DFT results

crystal  space group  functional  remark  energy of formation [eV/atom]
La2AgIn3  Cm  AM05  doubtful: it includes the strain energy of another functional's geometry  -0.51
GaAl2PAs2  I-4m2, tetragonal  r2SCAN+D3(BJ)  -  -0.59
Pd4Ag4AlGa  Cmmm, orthorhombic  r2SCAN-L  -  -0.40
BaCaTiSe4  P4/nbm, tetragonal  r2SCAN+SOC  -  -1.81
ordered AgCl0.75Br0.25  I-42m, tetragonal  LDA  doubtful: it includes the strain energy of another functional's geometry  -0.41
TiTa2Mo3  Cmm2, orthorhombic  LDA  -  -0.04
ordered HgS0.25Se0.75  Pmmm, orthorhombic  r2SCAN  -  -0.11
TaS2F  Imma, orthorhombic  mBEEF  -  -1.34
Mg3Cd2ZnSe6  P-4m2, tetragonal  r2SCAN  -  -1.12
Ti2W2CN  Imm2, orthorhombic  optB88-vdW  -  -0.71
Cd2Hg2S3Se  Amm2, orthorhombic  PBEsol  -  -0.40
LaPt2Mg2  P4/mmm, tetragonal  vdW-DF3-opt2  -  -0.85
LaNbO4  Cmc21, orthorhombic  HSE06  -  -3.24
NaLi2Bi  R3m  SG4  -  -0.39
HfPtGa  P63/mmc, hexagonal  MACE-MPA-0 (machine-learned potential)  -  -0.91
NbTiSi4  C2/m  r2SCAN+SOC  doubtful: it includes the strain energy of another functional's geometry  -0.36